Computed values

According to r2SCAN+rVV10, monoclinic KNaPo$_{5}$ (Cm) has an average K Bader charge of 0.79 e, an average Na Bader charge of 0.87 e and an average Po Bader charge of -0.33 e.

At the r2SCAN+rVV10 level, Sb-121 Mossbauer data on hexagonal Ba$_{2}$CuAuSb$_{2}$ (P$\bar{6}$m2) shows an average Mössbauer isomer shift (IS) referenced to InSb of 1.38 mm/s.